r2SCAN meta-GGA gives the interface between PdCoO₂ and c-BN(110) a γ_int of 0.89 J m⁻².

r2SCAN+rVV10 predicts that WSi₂(001) [I4/mmm] grown on CdZnTe₂(001) [P4̄m2] [zincblende (100)] (remark: this method failed a lab check: work of separation) has a work of separation per unit area of 1.21 J m⁻².

r2SCAN+rVV10 gives Ir(111) [Fm3̄m] grown on B₄C(010) [Cm] a closest atomic contact across the interface of 2.02 Å and an interface dipole potential step ΔV of 1.00 eV.

HSE06 hybrid DFT predicts that H as an interstitial at the interface of PtSi(110) on Si0.5Ge0.5(111) (1.25×10¹⁴ per cm²) (remark: another sort of site lies lower; an idealized interface; the same calculation in r2SCAN failed its lab check) has a bulk-to-interface segregation energy ΔE_seg (Si₀.₅Ge₀.₅ bulk reference) of -1.65 eV, a bulk-to-interface segregation energy ΔE_seg (PtSi bulk reference) of -1.58 eV and a partition energy in PtSi relative to Si₀.₅Ge₀.₅ of -0.07 eV.

r2SCAN+rVV10 gives InS(010) [Pnnm] grown on SrZrN₂(101̄4) [R3̄m] a work of separation per unit area of 0.89 J m⁻², a closest atomic contact across the interface of 2.06 Å and an interface dipole potential step ΔV of 2.67 eV.

r2SCAN+rVV10 with HSE06 band edges gives an AlInAs₂(100) [P4̄m2] [zincblende (110)]/MnPS₃(001) [C2/m] stack a VBO (film − the substrate) of 1.43 eV and a CBO (film − the substrate) of -0.16 eV.

r2SCAN+rVV10 with HSE06 band edges gives the Ir(001)–ZrO2-terminated BaZrO₃(001) interface a Schottky barrier to the conduction band of 2.22 eV.

r2SCAN meta-GGA gives Ge(001)/NiGe(212) heterointerface with Sn atoms occupying Ge sites (0.78 x 10^14 cm^-2) (remark: the Fermi level reaches a band edge; an idealized interface; this method failed its lab check) a ΔSBH for electrons (doped − undoped) of -0.01 eV.

r2SCAN+rVV10 gives AlInAs₂(112) [P4̄m2] [zincblende (110)] grown on ZnGeAs₂(110) [I4̄2d], fit 2 a work of separation per unit interface area of 1.61 J m⁻², a minimum atom–atom separation across the interface of 2.41 Å and an interfacial dipole shift of -0.17 eV.

r2SCAN+rVV10 with HSE06 band edges gives a BaTe(100) [Fm3̄m]/HfZrO₄(001) [P1̄] [baddeleyite (001)] stack a VBO (film − the substrate) of 2.53 eV and a CBO (film − the substrate) of -0.79 eV.

r2SCAN+rVV10 gives the Pb(111)–YTaO₄(010) interface an interface distance d_int of 2.94 Å.

r2SCAN+rVV10 gives the RuAl(110)–Y₂O₃(110) interface an interface distance d_int of 2.14 Å.

r2SCAN+rVV10 gives CuAu(101) on TaC(001) (rock salt structure) an interface separation energy of 2.16 J m⁻², a W_adh (upper limit 2 × metal surface energy) of 2.16 J m⁻², a contact angle θ of 57 degrees and an interface distance d_int of 2.38 Å.

r2SCAN+rVV10 predicts that the Pt(111)–MoSi₂(001) interface (remark: this method failed its lab check) has an interface separation energy of 4.79 J m⁻², a W_adh (upper limit 2 × metal surface energy) of 4.20 J m⁻² and a contact angle θ of 0 degrees.

r2SCAN+rVV10 predicts that GdSb(100) [Fm3̄m] grown on NaRhO₂(101̄4) [R3̄m] (remark: this method failed a lab check: work of separation) has a work of separation per unit area of 1.34 J m⁻².

r2SCAN+rVV10 with HSE06 band edges gives TaN(101̄0) [P6̄2m]/Cu₂CdSnS₄(103) [I4̄2m] (remark: this method failed a lab check: a barrier's change between two metals on one substrate) a Schottky barrier to the conduction band of 0.45 eV and a Schottky barrier to the valence band of 0.62 eV.

r2SCAN+rVV10 with HSE06 band edges gives an Ag₃PSe₄(010) [Pmn2₁]/KLuS₂(0001) [R3̄m] stack a VBO (film − the substrate) of -1.25 eV and a CBO (film − the substrate) of -3.20 eV.

r2SCAN+rVV10 gives WC(101̄0) [P6̄m2] grown on ScRh₃(100) [Pm3̄m] a work of separation per unit area of 4.88 J m⁻², a closest atomic contact across the interface of 1.96 Å and a Φ(film) − Φ(substrate) of 0.47 eV.

r2SCAN+rVV10 with HSE06 band edges gives a BaNb₂O₆(021) [C222₁]/Si(100) [Fd3̄m] stack a VBO (film − the substrate) of -3.43 eV and a CBO (film − the substrate) of -0.21 eV.

r2SCAN meta-GGA predicts that amorphous Ga0.6Al0.4O1.5 on GaN (remark: a learned potential made the glass) has a gate insulator density ρ_ins of 4.226 g/cm^3 and an ε_inf (insulator) of 3.096.

r2SCAN+rVV10 predicts that ZrS₂(0001) [P3̄m1] grown on PtS(110) [P4₂/mmc] has a work of separation per unit area of 0.52 J m⁻², a closest atomic contact across the interface of 2.40 Å and an interface dipole potential step ΔV of -0.50 eV.

r2SCAN+rVV10 with HSE06 band edges gives CuSe₂(101) [Pnnm]/MgGeAs₂(001) [I4̄2d] (remark: this method failed a lab check: a barrier's change between two metals on one substrate) a Schottky barrier to the conduction band of 1.12 eV and a Schottky barrier to the valence band of 0.39 eV.

r2SCAN+rVV10 with HSE06 band edges predicts that a CaTiO₃(010) [Pnma]/Ba₃GeO(010) [Pnma] stack has a VBO (film − the substrate) of -3.60 eV and a CBO (film − the substrate) of -0.26 eV.

r2SCAN+rVV10 with HSE06 band edges predicts that Fm-3m Co2MnSn(100) on P4/nmm ThOSe(001) (remark: this method failed a lab check: a barrier's change between two metals on one substrate) has a Schottky barrier to the conduction band of -0.02 eV and a Schottky barrier to the valence band of 1.34 eV.